First-principles data

r²SCAN + SOC run on orthorhombic Bi2SrBa2 (space group Cmc21, No. 36), hole transport (remark: The undoped crystal's own electrons and holes change the coefficient by 10 μV/K or more up to 10¹⁹ per cm³ at 900 K, and the second set's often at heavier doping and lower temperature too. Those values hang on the gap, and on giving electrons and holes the same relaxation time. r2SCAN usually makes a gap too narrow. HSE06 gives these bands a gap of 0.88 eV) finished: Seebeck coefficient at room temperature and a carrier concentration of 1e+18 cm⁻³ = 473 μV K⁻¹, Seebeck coefficient at room temperature and a carrier concentration of 1e+19 cm⁻³ = 278 μV K⁻¹, Seebeck coefficient at room temperature and a carrier concentration of 1e+20 cm⁻³ = 103 μV K⁻¹, Seebeck coefficient at room temperature and a carrier concentration of 1e+21 cm⁻³ = 29 μV K⁻¹
r²SCAN + SOC run on orthorhombic PbO, electrons as charge carriers finished: Seebeck coefficient at room temperature and a carrier concentration of 1e+18 cm⁻³ = -491 μV K⁻¹, Seebeck coefficient at room temperature and a carrier concentration of 1e+19 cm⁻³ = -295 μV K⁻¹, Seebeck coefficient at room temperature and a carrier concentration of 1e+20 cm⁻³ = -123 μV K⁻¹, Seebeck coefficient at room temperature and a carrier concentration of 1e+21 cm⁻³ = -26 μV K⁻¹
HSE06 + SOC run on monoclinic BiYCaSe4 (space group P2/m, No. 10), hole transport finished: Seebeck coefficient at room temperature and a carrier concentration of 1e+18 cm⁻³ = 444 μV K⁻¹, Seebeck coefficient at room temperature and a carrier concentration of 1e+19 cm⁻³ = 261 μV K⁻¹, Seebeck coefficient at room temperature and a carrier concentration of 1e+20 cm⁻³ = 161 μV K⁻¹, Seebeck coefficient at room temperature and a carrier concentration of 1e+21 cm⁻³ = 78 μV K⁻¹
r²SCAN + SOC run on K3HSe2O8 (space group C2/c), holes (remark: The holes are so heavy that they may hop rather than move in bands, which the calculation assumes) finished: Seebeck coefficient at room temperature and a carrier concentration of 1e+18 cm⁻³ = 692 μV K⁻¹, Seebeck coefficient at room temperature and a carrier concentration of 1e+19 cm⁻³ = 494 μV K⁻¹, Seebeck coefficient at room temperature and a carrier concentration of 1e+20 cm⁻³ = 297 μV K⁻¹, Seebeck coefficient at room temperature and a carrier concentration of 1e+21 cm⁻³ = 116 μV K⁻¹
HSE06 + SOC run on triclinic TaLa3O7 (space group P-1, No. 2), electrons as charge carriers finished: Seebeck coefficient at room temperature and a carrier concentration of 1e+18 cm⁻³ = -635 μV K⁻¹, Seebeck coefficient at room temperature and a carrier concentration of 1e+19 cm⁻³ = -436 μV K⁻¹, Seebeck coefficient at room temperature and a carrier concentration of 1e+20 cm⁻³ = -240 μV K⁻¹, Seebeck coefficient at room temperature and a carrier concentration of 1e+21 cm⁻³ = -66 μV K⁻¹
HSE06 + SOC run on YGaO3 (space group P63/mmc), electrons finished: Seebeck coefficient at room temperature and a carrier concentration of 1e+18 cm⁻³ = -365 μV K⁻¹, Seebeck coefficient at room temperature and a carrier concentration of 1e+19 cm⁻³ = -177 μV K⁻¹, Seebeck coefficient at room temperature and a carrier concentration of 1e+20 cm⁻³ = -53 μV K⁻¹
r²SCAN + SOC run on orthorhombic AuLaSrS3 (space group Cmcm, No. 63), hole transport finished: Seebeck coefficient at room temperature and a carrier concentration of 1e+18 cm⁻³ = 544 μV K⁻¹, Seebeck coefficient at room temperature and a carrier concentration of 1e+19 cm⁻³ = 349 μV K⁻¹, Seebeck coefficient at room temperature and a carrier concentration of 1e+20 cm⁻³ = 179 μV K⁻¹, Seebeck coefficient at room temperature and a carrier concentration of 1e+21 cm⁻³ = 77 μV K⁻¹
HSE06 + SOC run on Na2PtO3 (space group Fddd), electrons finished: Seebeck coefficient at room temperature and a carrier concentration of 1e+18 cm⁻³ = -619 μV K⁻¹, Seebeck coefficient at room temperature and a carrier concentration of 1e+19 cm⁻³ = -422 μV K⁻¹, Seebeck coefficient at room temperature and a carrier concentration of 1e+20 cm⁻³ = -232 μV K⁻¹, Seebeck coefficient at room temperature and a carrier concentration of 1e+21 cm⁻³ = -88 μV K⁻¹
HSE06 + SOC run on tetragonal Ag3PO4 (space group I-42m, No. 121), hole transport finished: Seebeck coefficient at room temperature and a carrier concentration of 1e+18 cm⁻³ = 653 μV K⁻¹, Seebeck coefficient at room temperature and a carrier concentration of 1e+19 cm⁻³ = 456 μV K⁻¹, Seebeck coefficient at room temperature and a carrier concentration of 1e+20 cm⁻³ = 266 μV K⁻¹, Seebeck coefficient at room temperature and a carrier concentration of 1e+21 cm⁻³ = 108 μV K⁻¹
r²SCAN + SOC run on BaSrBiSbO6 (space group R3), holes finished: Seebeck coefficient at room temperature and a carrier concentration of 1e+18 cm⁻³ = 654 μV K⁻¹, Seebeck coefficient at room temperature and a carrier concentration of 1e+19 cm⁻³ = 456 μV K⁻¹, Seebeck coefficient at room temperature and a carrier concentration of 1e+20 cm⁻³ = 262 μV K⁻¹, Seebeck coefficient at room temperature and a carrier concentration of 1e+21 cm⁻³ = 86 μV K⁻¹
HSE06 + SOC run on rhombohedral CuGePS (space group R3m, No. 160), hole transport finished: Seebeck coefficient at room temperature and a carrier concentration of 1e+18 cm⁻³ = 505 μV K⁻¹, Seebeck coefficient at room temperature and a carrier concentration of 1e+19 cm⁻³ = 310 μV K⁻¹, Seebeck coefficient at room temperature and a carrier concentration of 1e+20 cm⁻³ = 133 μV K⁻¹, Seebeck coefficient at room temperature and a carrier concentration of 1e+21 cm⁻³ = 36 μV K⁻¹
HSE06 + SOC run on Ruddlesden-Popper Ti2Ca3O7, hole transport (remark: The holes are so heavy that they may hop rather than move in bands, which the calculation assumes) finished: Seebeck coefficient at room temperature and a carrier concentration of 1e+18 cm⁻³ = 796 μV K⁻¹, Seebeck coefficient at room temperature and a carrier concentration of 1e+19 cm⁻³ = 598 μV K⁻¹, Seebeck coefficient at room temperature and a carrier concentration of 1e+20 cm⁻³ = 400 μV K⁻¹, Seebeck coefficient at room temperature and a carrier concentration of 1e+21 cm⁻³ = 203 μV K⁻¹
HSE06 + SOC run on orthorhombic VLuO4 (space group Cmcm, No. 63), electrons as charge carriers finished: Seebeck coefficient at room temperature and a carrier concentration of 1e+18 cm⁻³ = -530 μV K⁻¹, Seebeck coefficient at room temperature and a carrier concentration of 1e+19 cm⁻³ = -333 μV K⁻¹, Seebeck coefficient at room temperature and a carrier concentration of 1e+20 cm⁻³ = -152 μV K⁻¹, Seebeck coefficient at room temperature and a carrier concentration of 1e+21 cm⁻³ = -43 μV K⁻¹
r²SCAN + SOC run on monoclinic CdCu2GeSeS3 (space group Cm, No. 8), hole transport (remark: The undoped crystal's own electrons and holes change the coefficient by 10 μV/K or more up to 10¹⁸ per cm³ at 600 K and up to 10¹⁹ at 900 K, and the second set's often at heavier doping and lower temperature too. Those values, of which some even have their sign reversed, hang on the gap, and on giving electrons and holes the same relaxation time. r2SCAN usually makes a gap too narrow. HSE06 gives these bands a gap of 1.40 eV) finished: Seebeck coefficient at room temperature and a carrier concentration of 1e+18 cm⁻³ = 601 μV K⁻¹, Seebeck coefficient at room temperature and a carrier concentration of 1e+19 cm⁻³ = 404 μV K⁻¹, Seebeck coefficient at room temperature and a carrier concentration of 1e+20 cm⁻³ = 217 μV K⁻¹, Seebeck coefficient at room temperature and a carrier concentration of 1e+21 cm⁻³ = 75 μV K⁻¹
r²SCAN + SOC run on Sn5SeS4 (space group C2/m), electrons (remark: The undoped crystal's own electrons and holes change the coefficient by 10 μV/K or more up to 10¹⁹ per cm³ at 300 K, up to 10²⁰ at 600 K and up to 10²⁰ at 900 K, and the second set's often at heavier doping and lower temperature too. Those values hang on the gap, and on giving electrons and holes the same relaxation time. r2SCAN usually makes a gap too narrow. HSE06 gives these bands a gap of 0.13 eV) finished: Seebeck coefficient at room temperature and a carrier concentration of 1e+18 cm⁻³ = -171 μV K⁻¹, Seebeck coefficient at room temperature and a carrier concentration of 1e+19 cm⁻³ = -262 μV K⁻¹, Seebeck coefficient at room temperature and a carrier concentration of 1e+20 cm⁻³ = -97 μV K⁻¹, Seebeck coefficient at room temperature and a carrier concentration of 1e+21 cm⁻³ = -23 μV K⁻¹
r²SCAN + SOC run on orthorhombic CaSrSi (space group Pnma, No. 62), hole transport (remark: The undoped crystal's own electrons and holes change the coefficient by 10 μV/K or more up to 10¹⁸ per cm³ at 600 K and up to 10¹⁹ at 900 K, and the second set's often at heavier doping and lower temperature too. Those values, of which some even have their sign reversed, hang on the gap, and on giving electrons and holes the same relaxation time. r2SCAN usually makes a gap too narrow. HSE06 gives these bands a gap of 0.86 eV) finished: Seebeck coefficient at room temperature and a carrier concentration of 1e+18 cm⁻³ = 577 μV K⁻¹, Seebeck coefficient at room temperature and a carrier concentration of 1e+19 cm⁻³ = 380 μV K⁻¹, Seebeck coefficient at room temperature and a carrier concentration of 1e+20 cm⁻³ = 194 μV K⁻¹, Seebeck coefficient at room temperature and a carrier concentration of 1e+21 cm⁻³ = 54 μV K⁻¹